Simulation summary

According to r2SCAN+U, YCu4Co3O12 [Im-3] has a largest magnetic moment from the spin density integrated over an atomic sphere of 1.83 μB.
At the DFT (r2SCAN) level, PdAgAuIn [F-43m] shows a volume per atom of 17.4 Å³/atom.
According to DFT (r2SCAN), ScTaFe2 [Fm-3m] has a single-crystal elastic constant C11 of 260 GPa, a single-crystal elastic constant C12 of 43.9 GPa and a single-crystal elastic constant C44 of 68.5 GPa.
According to r2SCAN+rVV10 shifted to the HSE06 gap, RbK3Br4 [Cmmm] has a direct absorption edge (α = 1 μm⁻¹) of 5.63 eV, a theoretical excess of the optical onset over the energy gap of 0.01 eV, a direct absorption edge (α = 10 μm⁻¹) of 6.38 eV, an α_dir(589 nm) of 0.00 per μm and an ideal solar cell efficiency for a 0.5 μm thick absorber with direct absorption only of 0.0 %.
According to DFT (r2SCAN), YCoGa [Pnma] has a net magnetic moment μ of 0.00 μ_B/atom.
According to r2SCAN+rVV10, Tl5IBr4 [I4/mmm] has an energy above the hull (EAH) of 39 meV/atom, a cohesive energy of 2.78 eV per atom, a density ρ of 6.55 g cm⁻³ and a DFT+SOC formation energy of -0.785 eV per atom.
According to DFT (r2SCAN), Y3Pt8Au [R3m] has a density of states at the Fermi energy of 0.49 per eV per atom.
At the r2SCAN+U level, Ca2CoO4 [Immm] shows a density of states at the Fermi energy of 0.24 per eV per atom.
According to DFT (r2SCAN), Sr2SnIrO6 [P21/c] has a formation energy of -2.11 eV per atom.
At the r2SCAN + spin-orbit coupling level, Sr3Te2S [I4/mmm] shows a valence-band spin splitting of 0.00 meV, a valence-band spin-splitting coefficient α of 0.00 eV Å, a SOC-induced conduction-band spin splitting of 0.00 meV and a conduction band spin splitting parameter α_c of 0.00 eV Å.
At the DFT (r2SCAN) level, Zr3Ni [P4/mmm] shows an electron occupation of the 4d subshell per zirconium atom of 3.1, a zirconium 4d band centre (filled states only, Fermi level at zero) of -1.62 eV, an electron occupation of the 3d subshell per nickel atom of 8.8 and a nickel 3d band centre (filled states only, Fermi level at zero) of -2.16 eV.
At the DFT (r2SCAN) level, K3Pr2AcO6 [C2/m] shows an E(VB) − E(VB−1) of 0.03 eV.